[transition-state theory on ωB97M-V//r2SCAN+rVV10 with a CCSD(T) cluster correction] α-quartz SiO₂(0001) at an F density of 9.7 per nm², etch step (*O)2SiF2 + CF3(g) → (*O)SiF2(CF3) + *O• (CF3• breaking the Si-O back bond, from the Si side), 1.44 nm² cell (remark: this method missed its lab check on barriers; semilocal DFT tends to lower or remove radicals' barriers): log10 of the rate per vacant site in s⁻¹ for barrier crossing from the gas phase, 1 Torr and 25 °C = -48.6, log10 of the rate per vacant site in s⁻¹ for barrier crossing from the gas phase, 1 Torr and 250 °C = -27.1, log10 of the rate per vacant site in s⁻¹ for barrier crossing from the gas phase, 1 Torr and 600 °C = -15.5, log10 of the rate constant (s⁻¹) from the adsorbed state at 25 °C = -40.3